Calculations on tetragonal Fe<sub>4</sub>Pt<sub>4</sub>Ni [I4/mmm] with PBEsol yield a heat of formation of -0.1 eV/atom.

With PET-OMAD-S (machine-learned potential), we obtain for HgBiAsSe [R3m] a heat of formation of 0.0 eV/atom.

With r²SCAN, we obtain for tetragonal LiRuPb<sub>2</sub>O<sub>6</sub> [I4/m] a heat of formation of -1.3 eV/atom.

Calculations on Co5Pt4 [I4/mmm] with r²SCAN yield a heat of formation of -0.1 eV/atom.

Calculations on monoclinic Ba<sub>2</sub>Ti<sub>2</sub>SnO<sub>8</sub> [C2/m] with HSE06 yield a heat of formation of -2.8 eV/atom.

Calculations on hexagonal TiZr<sub>3</sub>SiGe [P-6m2] with r²SCAN yield a heat of formation of -0.6 eV/atom.

With PBEsol, we obtain for tetragonal Cr<sub>2</sub>NiZn [P4/mmm] a heat of formation of 0.1 eV/atom.

Calculations on CsPbBr3 [I4/mcm] with r²SCAN yield a heat of formation of -1.6 eV/atom.

Calculations on Ga2AlNAs2 [P3m1] with r²SCAN yield a heat of formation of -0.3 eV/atom.

With SCAN, we obtain for rhombohedral BaScGa<sub>2</sub>O<sub>6</sub> [R-3] (remark: doubtful: it includes the strain energy of another functional's geometry) a heat of formation of -2.5 eV/atom.

Calculations on monoclinic TaPtS<sub>2</sub>Se<sub>2</sub> [Cm] with HSE06+D3(BJ) (remark: doubtful: it includes the strain energy of another functional's geometry) yield a heat of formation of -0.7 eV/atom.

Calculations on tetragonal TaCr<sub>4</sub>Al<sub>3</sub> [P4/mmm] with MACE-MPA-0 (machine-learned potential) yield a heat of formation of 0.0 eV/atom.

With MS-B86bl, we obtain for NiIrCu6 [P4/mmm] (remark: doubtful: it includes the strain energy of another functional's geometry) a heat of formation of 0.1 eV/atom.

With PET-MAD-S 1.6 (machine-learned potential), we obtain for rhombohedral Pb<sub>2</sub>Zn<sub>3</sub>S<sub>4</sub>Se [R3m] a heat of formation of -0.7 eV/atom.

With OFR2, we obtain for cubic Pt<sub>7</sub>Ge [Fm-3m] a heat of formation of -0.1 eV/atom.

Calculations on rhombohedral SrCuF<sub>6</sub> [R-3m] with PBEsol yield a heat of formation of -2.1 eV/atom.

With HSE06, we obtain for hexagonal ZnAuSb [P6<sub>3</sub>mc] (remark: doubtful: it includes the strain energy of another functional's geometry) a heat of formation of 0.0 eV/atom.

Calculations on orthorhombic RhNi<sub>3</sub> [Pmmn] with LDA (remark: doubtful: it includes the strain energy of another functional's geometry) yield a heat of formation of 0.1 eV/atom.

Calculations on rhombohedral Ba<sub>2</sub>AuP [R3m] with WC (remark: doubtful: it includes the strain energy of another functional's geometry) yield a heat of formation of -0.8 eV/atom.

Calculations on hexagonal HfAuGa [P-62m] with HSE06 yield a heat of formation of -0.5 eV/atom.

Calculations on MnAuCoGe [F-43m] with PBEsol yield a heat of formation of 0.2 eV/atom.

With HSE06, we obtain for BiCrCl6 [C2] (remark: doubtful: it includes the strain energy of another functional's geometry) a heat of formation of -1.2 eV/atom.

With r²SCAN+D3(BJ), we obtain for C4H9NO2Te [P-1] a heat of formation of -0.4 eV/atom.

With HSE06, we obtain for monoclinic Ga<sub>4</sub>Al<sub>3</sub>InAs<sub>6</sub>Bi<sub>2</sub> [Cm] a heat of formation of -0.3 eV/atom.